Calculations on Li15Au4 (space group I-43d) with r2SCAN yield an atomic volume of 16.4 Å3/atom.
With r2SCAN+rVV10, we obtain for C$_{10}$H$_{18}$O$_{7}$ (space group P2$_{1}$, No. 4) an energy above the convex hull of 193 meV atom⁻¹, a cohesive energy E$_{c}$ of 4.46 eV atom⁻¹ and a density of 1.46 g/cm³.